First-principles data

| Formula | Case | Method | Remark | Ru 3d5/2 XPS peak position on a Fermi-referenced binding-energy scale calibrated with one measured line [eV] | Ru 3d5/2 core-level shift with respect to the substrate line [eV] |
|---|---|---|---|---|---|
| clean Ru(0001) surface | surface Ru atom (bonded to H and 9 Ru; level with the adsorbate-free surface's top heavy atom) beside intact adsorbed NEt3, coverage 0.99 per nm² | RPBE ΔSCF on r²SCAN+rVV10 geometries | its lab check passed, but had no case like this | 279.66 | -0.34 |